intermetallic Hf₂Co₃Ni (R-3m), double counting: fixed, bands: r2scan, kelvin: 600 by r²SCAN+DMFT at 600 K with a fixed double counting (remark: with mostly assumed scattering) -> paramagnet's electronic thermal conductivity at 600 K by DMFT 25.6 W/(m K)